At the DFT (r2SCAN) level, tetragonal NiTa$_4$Si [#124] (wavelength: 633, thickness: 10) shows a chroma in the L*a*b* color space of 1, a planar-surface α$_s$ of 42 %, a luminous transmittance T$_{lum}$ at a film thickness of 10 nm of 18 % and a width of the energy window where the principal components of Re ε differ in sign of 0.00 eV.